Computed values

BeFe2 (I4/mmm) by r²SCAN → shear modulus μ 58 GPa, tensile modulus 155 GPa
Na2HgF4 (I41/amd) by r2SCAN+rVV10 → shear modulus μ 21 GPa, tensile modulus 57 GPa